crystal  symmetry  functional  remark  energy of mixing from GaSb and AlSb in the F-43m structure [meV/atom]
tetragonal ordered Al0.5Ga0.5Sb  P-4m2, no. 115  r²SCAN  -  4.091
cubic ordered Al0.25Ga0.75Sb  P-43m, no. 215  PBE0  doubtful: it includes the strain energy of another functional's geometry  1.626